Simulation summary

Compound; Symmetry; System; Theory; Remark; Isotropic ¹⁷O hyperfine coupling a [MHz]; Axial ¹⁷O hyperfine coupling b (A∥ = a + 2b) [MHz]
monoclinic HfO2; P21/c; Se on O's site, charge -1, spin 1/2, on the O site with 3 Hf at a mean 2.08 Å, about C1 symmetry, nucleus: O with 3 Hf at 2.03 to 2.18 Å, 2.18 Å from the atom with the most spin; r²SCAN on HSE06 geometries; in a test radical the isotropic part was over 25% off the all-electron value; -6.51; -2.07